We ran MACE-MPA-0 (machine-learned potential) on the W(Sb) defect in Li₃SbS₄ (space group I-42m, no. 121) (1 in 8) and found that its substitution energy is -1.1 eV.

When the Al(Sn) defect in Mg₆GaSn (space group P4/mmm, no. 123) (1 in 8) is calculated with LDA (remark: doubtful: it includes the strain energy of another functional's geometry), the substitution energy is 0.5 eV.

We ran r2SCAN+SOC on the Nb(Ta) defect (site 1 of 2) in Ta₃AlB₈ (space group P6/mmm, no. 191) (1 in 12) (remark: doubtful: it includes the strain energy of another functional's geometry) and found that its substitution energy is -0.3 eV.

We ran MACE-MPA-0 (machine-learned potential) on Te substituting for As (site 4 of 4) in In6GaP3As4 (space group R3m) (1 in 16) and found that its substitution energy is 0.1 eV.

When the Cd(In) defect (site 3 of 3) in ordered In₀.₇₅Ga₀.₂₅Se (space group P-1, no. 2) (1 in 12) is calculated with rVV10 (remark: doubtful), the substitution energy is 0.6 eV.

When the Cd(Sn) defect in ζ-Cu₁₀Sn₃ (space group P6₃/m, no. 176) (1 in 6) is calculated with PBEsol (remark: doubtful), the substitution energy is 0.0 eV.

We ran HSE06 on the Ge(Si) defect (next to 5 Si, 4 Ta and 1 W) in TaWSi₄ (space group C2/m, no. 12) (1 in 24) and found that its substitution energy is 0.6 eV.

We ran OFR2 on the Ag(Ta) defect in Ca₂Ta₂O₇ (space group Fd-3m, no. 227) (1 in 8) (remark: doubtful: it includes the strain energy of another functional's geometry) and found that its substitution energy is 11.9 eV.

When the Hf(Ti) defect (12-fold site) in Ti₄Ga₂AlGe₅ (space group C2, no. 5) (1 in 16) is calculated with r2SCAN+SOC (remark: doubtful: it includes the strain energy of another functional's geometry), the substitution energy is -0.2 eV.

When Ta substituting for Sr in Sr2SnO4 (space group Cmce) (1 in 8) is calculated with PBEsol, the substitution energy is 2.4 eV.

We ran LDA on the O(S) defect in RhBiS₂ (space group R-3m, no. 166) (1 in 14) (remark: doubtful: it includes the strain energy of another functional's geometry) and found that its substitution energy is -0.3 eV.

We ran MACE-MPA-0 (machine-learned potential) on the Nb(Zr) defect in ZrIrPtZn (space group I-4m2, no. 119) (1 in 8) and found that its substitution energy is 0.9 eV.

We ran PBEsol on Re substituting for Mn in TiMnAl2 (space group P4/mmm) (1 in 8) and found that its substitution energy is 0.6 eV.

When Re substituting for Ga in β-GaS (space group P63/mmc) (1 in 16) is calculated with N12 (remark: doubtful: it includes the strain energy of another functional's geometry), the substitution energy is 3.9 eV.

We ran SCAN on Mn substituting for Al in purple plague (AuAl2) (space group Fm-3m) (1 in 16) (remark: doubtful: it includes the strain energy of another functional's geometry) and found that its substitution energy is 0.9 eV.

When the C(P) defect (site 1 of 3) in Ga₆Al₂N₅P₃ (space group Pm, no. 6) (1 in 6) is calculated with r2SCAN+rVV10 (remark: doubtful), the substitution energy is 1.5 eV.

We ran HSE06 on F substituting for C in Nb2AlC MAX phase (space group P63/mmc) (1 in 8) and found that its substitution energy is 1.0 eV.

When the Al(Ga) defect (next to 2 As and 2 Se) in AgGa₃As₂Se₂ (space group P-4m2, no. 115) (1 in 12) is calculated with HSE06 (remark: doubtful: it includes the strain energy of another functional's geometry), the substitution energy is -0.5 eV.

We ran PBEsol on Cl substituting for S (site 7 of 9) in Hf3Zr2S9Se (space group P3m1) (1 in 27) (remark: doubtful: it includes the strain energy of another functional's geometry) and found that its substitution energy is 0.0 eV.

When the Pt(Pd) defect (site 1 of 3) in La₂Pd₃Si₃ (space group Pmmn, no. 59) (1 in 12) is calculated with PET-MAD-S 1.6 (machine-learned potential), the substitution energy is -0.5 eV.

When Pd substituting for Cu in RuCu3Al8 (space group Pm-3m) (1 in 6) is calculated with PBEsol, the substitution energy is -1.3 eV.

When the P(As) defect in MgPd₇Sb₂As₂ (space group C2/m, no. 12) (1 in 8) is calculated with HSE06, the substitution energy is -0.2 eV.

We ran r2SCAN on S substituting for P in BaPd2P4 (space group I4/mmm) (1 in 16) and found that its substitution energy is 0.5 eV.

We ran HSE06 on the Ni(Co) defect in V₆RhCo (space group Pm-3, no. 200) (1 in 4) and found that its substitution energy is -0.3 eV.

When the Al(Zn) defect (site 1 of 2) in MgCd₄Zn₂Te₇ (space group Imm2, no. 44) (1 in 4) is calculated with r2SCAN, the substitution energy is 1.2 eV.

We ran PET-OMat-S (machine-learned potential) on the Si(Sn) defect in A15 Nb₃Sn (space group Pm-3n, no. 223) (1 in 8) and found that its substitution energy is -0.7 eV.

When the Na(Cu) defect in cuprite (Cu₂O) (1 in 16) is calculated with r2SCAN, the substitution energy is -1.3 eV.

When the Ag(Pb) defect (site 1 of 3) in MgPb₃Sn₂S₆ (space group P3m1, no. 156) (1 in 9) is calculated with r2SCAN, the substitution energy is 1.2 eV.

We ran rVV10 on the Cu(Sn) defect in Pb₃SnS₄ (space group Pm, no. 6) (1 in 4) and found that its substitution energy is 1.3 eV.

When the Mg(Ca) defect in SrCa₂As₂ (space group P-3m1, no. 164) (1 in 12) is calculated with PET-OMat-S (machine-learned potential), the substitution energy is 0.7 eV.

We ran HSE06 on the Hf(Ti) defect in TiNb₅ (space group C2/m, no. 12) (1 in 4) and found that its substitution energy is 0.2 eV.

When the S(Te) defect in HgZn₃Se₃Te (space group P3m1, no. 156) (1 in 4) is calculated with LDA (remark: doubtful: it includes the strain energy of another functional's geometry), the substitution energy is -0.9 eV.